Simulation summary

Calculations on Hf2VRu (P4/mmm) (on the lattice of Hf2TaRu) with WC yield an electronic density of states near the Fermi level (within about 0.2 eV) of 1.319 states/eV per atom and a mean carrier speed at the Fermi energy of 3.091 10⁵ m/s.
Calculations on monoclinic PdPtSi2 (P2_1/m) (+3.6% biaxial strain in the (010) plane) with DFT-LDA yield an electronic density of states near the Fermi level (within about 0.2 eV) of 0.281 states/eV per atom.
Calculations on orthorhombic Al2Ti (Cmcm) with OFR2 yield an electronic density of states near the Fermi level (within about 0.2 eV) of 0.710 states/eV per atom.
Calculations on tetragonal InMg4Pd3 (P4/mmm) with GGA-PBEsol yield an electronic density of states near the Fermi level (within about 0.2 eV) of 0.330 states/eV per atom.
Calculations on tetragonal AgIn5La (P4/mmm) with BEEF-vdW yield an electronic density of states near the Fermi level (within about 0.2 eV) of 0.494 states/eV per atom.
With DFT-LDA, we obtain for orthorhombic CoIrLa (Imma) (at 20 GPa) an electronic density of states near the Fermi level (within about 0.2 eV) of 0.890 states/eV per atom.
Calculations on monoclinic GeRh5 (C2/m) (at 3 GPa) with rSCAN yield an electronic density of states near the Fermi level (within about 0.2 eV) of 1.109 states/eV per atom.
With r2SCAN meta-GGA, we obtain for orthorhombic AgAuTi2 (Pmma) an electronic density of states near the Fermi level (within about 0.2 eV) of 0.534 states/eV per atom.
With vdW-DF3-opt2, we obtain for Ru2AgCu5 (P3m1) (remark: doubtful: the average over energy may be far from the value at the Fermi level itself, and can even change the other way) an electronic density of states near the Fermi level (within about 0.2 eV) of 0.819 states/eV per atom.
With PBEsol+SOC, we obtain for tetragonal Co2GaNi (P4/mmm) an electronic density of states near the Fermi level (within about 0.2 eV) of 1.257 states/eV per atom, a highest spin moment of any atom of 1.429 μB and a largest magnitude of the atomic orbital moment μ_L of 0.082 μB.
Calculations on Ti2V2C3 (R3m) (+2% biaxial strain in the (0001) plane, other dimensions held) with MN15-L yield an electronic density of states near the Fermi level (within about 0.2 eV) of 0.412 states/eV per atom.
With r2SCAN meta-GGA, we obtain for tetragonal AgBi4Ni (P4/mmm) an electronic density of states near the Fermi level (within about 0.2 eV) of 0.405 states/eV per atom.
With r2SCAN meta-GGA, we obtain for orthorhombic Ga2Mn3Ni3 (Pmmm) (remark: not the ground state) an electronic density of states near the Fermi level (within about 0.2 eV) of 0.408 states/eV per atom, a spin polarisation in the vicinity of the Fermi level of -17.46 % and a highest spin moment of any atom of 3.752 μB.
With DFT-LDA, we obtain for trigonal Al4Co3Ni (P3m1) an electronic density of states near the Fermi level (within about 0.2 eV) of 0.948 states/eV per atom, a spin polarisation in the vicinity of the Fermi level of -39.61 % and a highest spin moment of any atom of 1.290 μB.
Calculations on rhombohedral F6GeRh (R-3) with GGA-PBEsol yield an electronic density of states near the Fermi level (within about 0.2 eV) of 0.393 states/eV per atom, a spin polarisation in the vicinity of the Fermi level of 97.74 % and a highest spin moment of any atom of 0.788 μB.
Calculations on AgCu2BiSe4 (I-42m) with SG4 yield an electronic density of states near the Fermi level (within about 0.2 eV) of 0.591 states/eV per atom.
Calculations on SrCuSe2 (Cmcm) with HSE06 hybrid DFT yield an electronic density of states near the Fermi level (within about 0.2 eV) of 0.089 states/eV per atom.
Calculations on Pd3Au3In2 (Pmmm) with HSE06 hybrid DFT (remark: doubtful: the k-mesh, or the interpolation on it, may be too coarse) yield an electronic density of states near the Fermi level (within about 0.2 eV) of 0.222 states/eV per atom.
Calculations on trigonal Co4Cu5Ni (P3m1) with HSE06 hybrid DFT yield an electronic density of states near the Fermi level (within about 0.2 eV) of 0.358 states/eV per atom, a spin polarisation in the vicinity of the Fermi level of -37.01 % and a highest spin moment of any atom of 2.131 μB.
Calculations on orthorhombic AgSbTe2 (Amm2) with HSE06 hybrid DFT yield an electronic density of states near the Fermi level (within about 0.2 eV) of 0.231 states/eV per atom, a mean carrier speed at the Fermi energy of 6.804 10⁵ m/s and a relative total energy (Cmmm phase taken as zero) of 31.43 meV per atom.
With LDA+SOC, we obtain for hexagonal SeTi (P6_3/mmc) an electronic density of states near the Fermi level (within about 0.2 eV) of 0.581 states/eV per atom.
Calculations on ScZnBi (I4/mmm) (on the lattice of TiZnBi) with vdW-DF-cx yield an electronic density of states near the Fermi level (within about 0.2 eV) of 0.697 states/eV per atom.
Calculations on tetragonal Al2Ni5U (I4/mmm) with HSE06 hybrid DFT yield an electronic density of states near the Fermi level (within about 0.2 eV) of 0.239 states/eV per atom, a spin polarisation in the vicinity of the Fermi level of 0.18 % and a highest spin moment of any atom of 1.766 μB.
With GGA-PBEsol, we obtain for cubic Br6Tl2W (Fm-3m) (-1% biaxial strain in the (111) plane) an electronic density of states near the Fermi level (within about 0.2 eV) of 0.969 states/eV per atom, a total energy per atom referenced to zero strain of 0.758 meV per atom and a mean in-plane stress (negative in compression) of -0.459 GPa.
With DFT-LDA, we obtain for ε-NTi2 an electronic density of states near the Fermi level (within about 0.2 eV) of 0.470 states/eV per atom.
Calculations on hexagonal AuC2GeHf4 (P-6m2) (+1.5% biaxial strain in the (0001) plane) with GGA-PBEsol yield an electronic density of states near the Fermi level (within about 0.2 eV) of 0.447 states/eV per atom, a total energy per atom referenced to zero strain of 6.928 meV per atom and a mean in-plane stress (negative in compression) of 4.572 GPa.
With EV93, we obtain for orthorhombic Co3Fe3Pt2 (Pmm2) an electronic density of states near the Fermi level (within about 0.2 eV) of 0.831 states/eV per atom, a spin polarisation in the vicinity of the Fermi level of -62.87 % and a highest spin moment of any atom of 2.889 μB.
With HSE06 hybrid DFT, we obtain for epsilon-Fe (+1% uniaxial strain along [1-100]) an electronic density of states near the Fermi level (within about 0.2 eV) of 0.819 states/eV per atom, a mean carrier speed at the Fermi energy of 5.154 10⁵ m/s, a total energy per atom referenced to zero strain of 1.797 meV per atom and a stress along the uniaxial loading direction (positive for tension) of 5.685 GPa.
Calculations on HfNbS3Te (P3m1) (+0.75% uniaxial strain along [1-100]) with revTPSS (remark: doubtful) yield an electronic density of states near the Fermi level (within about 0.2 eV) of 0.547 states/eV per atom.
With GGA-PBEsol, we obtain for tetragonal Al2Co5Ni (I4/mmm) (on the lattice of Fe2Co5Ni) an electronic density of states near the Fermi level (within about 0.2 eV) of 1.406 states/eV per atom, a spin polarisation in the vicinity of the Fermi level of -63.24 %, a highest spin moment of any atom of 1.264 μB, a magnetocrystalline anisotropy energy (positive for an easy axis) of -0.031 meV per atom, a K_MCA (> 0 for an easy axis) of -0.466 MJ/m³ and an orbital part of the moment on the most strongly magnetic element of 0.071 μB.
With MGGAC, we obtain for tetragonal Ge3Pb (P-4m2) (+0.5% biaxial strain in the (110) plane) an electronic density of states near the Fermi level (within about 0.2 eV) of 0.021 states/eV per atom.
Calculations on tetragonal Mo6NbRu (P4/mmm) with HSE06 hybrid DFT yield an electronic density of states near the Fermi level (within about 0.2 eV) of 0.606 states/eV per atom.